BaNb2Co2As4 (Pmna) / r²SCAN / density: 5.99 g/cc / ΔE vs. competing phases: 86 meV per atom / cohesive energy per atom: 4.60 eV atom⁻¹ / Fermi-level density of states: 0.24 per eV per atom
Y6O8(O2) (#12) / r²SCAN / density: 5.38 g/cc / ΔE vs. competing phases: 45 meV per atom / cohesive energy per atom: 6.91 eV atom⁻¹
Nb2Fe (#47) / GGA-PBEsol / density: 8.85 g/cc / ΔE vs. competing phases: 91 meV per atom / Fermi-level density of states: 0.89 per eV per atom
Cd2Zn5Fe2S10 (#4) / r2SCAN+rVV10 / density: 4.12 g/cc / ΔE vs. competing phases: 48 meV per atom / cohesive energy per atom: 3.50 eV atom⁻¹
NiCoO3 (R-3) / r2SCAN+U+rVV10 / density: 6.26 g/cc / Fermi-level density of states: 0.309 per eV per atom
AgNbF6 (#225) / r²SCAN / density: 3.19 g/cc / cohesive energy per atom: 4.67 eV atom⁻¹
Ba2Sr3Ga3Pa3TiO18 (#143) / r²SCAN / density: 6.95 g/cc / ΔE vs. competing phases: 127 meV per atom / cohesive energy per atom: 6.20 eV atom⁻¹
KCrVOS2 (#74) / r²SCAN / density: 3.42 g/cc / ΔE vs. competing phases: 6 meV per atom / cohesive energy per atom: 4.57 eV atom⁻¹